Compound, Symmetry, Case, Functional, Calculated largest Eg near the Fermi energy [eV], Calculated energy separation between the highest filled and lowest empty states [eV], Maximum site-projected spin moment [μB]
Cu2ZnSnS4, No. 82, "Pd_Zn center, 1 in 4", HSE06, 0.637, 0.000, 0.001